Task: estimate the HISS result for the Rh(i) defect in baddeleyite-type HfO2 (net spin moment: 1 μB for charge 0, 0 μB for charge -1) (remark: one charge is never the lowest (negative U); a lower electronic state was found; one vibration describes it poorly; the host also self-traps holes; such values missed their lab check).
Answer: free-to-bound emission linewidth at 0 K (hole capture in charge state -1) 0.39 eV

Q: What does DFT (r2SCAN) give for Ru on Ga's site in wurtzite GaN (space group P63mc) (net spin 1 μB at charge +2 and 0 μB at charge +1) (remark: such values missed their lab check)?
A: The spectral width of the emission at T = 0 K (e⁻ capture, initial q = +2) is 0.39 eV.

Task: estimate the DD-r2SCAN result for Cd on Si's site in α-quartz SiO2 (space group P3221) (net spin 4 μB at charge +2 and 3 μB at charge +1, in a metastable form at charge +1) (remark: the same atoms are lower as another defect; the spin is unsure; such values missed their lab check).
Answer: spectral width of the emission at T = 0 K (e⁻ capture, initial q = +2) 0.60 eV

Task: estimate the HISS result for Mn on Si's site in 4H-SiC (space group P63mc) (on the hexagonal site of Si, net spin 2 μB at charge +1 and 3 μB at charge 0) (remark: such values missed their lab check).
Answer: spectral width of the emission at T = 0 K (e⁻ capture, initial q = +1) 0.40 eV and free-to-bound emission linewidth at 0 K (hole capture in charge state 0) 0.37 eV

Q: What does DD-r2SCAN give for interstitial Fe in β-Si3N4 (space group P63/m) (net spin 2 μB at charge 0 and 3 μB at charge -1, in a metastable form at charge -1) (remark: such values missed their lab check)?
A: The free-to-bound emission linewidth at 0 K (hole capture in charge state -1) is 0.63 eV.

Q: What does hybrid DFT (HSE06) give for the Va(Al) defect in α-Al2O3 (net spin moment: 1 μB for charge -2, 0 μB for charge -3) (remark: such values missed their lab check)?
A: The spectral width of the emission at T = 0 K (e⁻ capture, initial q = -2) is 0.81 eV.

Task: estimate the HISS result for the Li(Ga) defect in β-Ga2O3 (Ga site, CN = 6 (O), d_avg = 2.00 Å, M = 1 μB (q = -1), 0 μB (q = -2), metastable at q = -1) (remark: such values missed their lab check).
Answer: spectral width of the emission at T = 0 K (e⁻ capture, initial q = -1) 0.62 eV

Task: estimate the DD-r2SCAN result for Au on In's site in zinc-blende InP (space group F-43m) (net spin 3 μB at charge +1 and 2 μB at charge 0) (remark: the spin is unsure; such values missed their lab check).
Answer: spectral width of the emission at T = 0 K (e⁻ capture, initial q = +1) 0.12 eV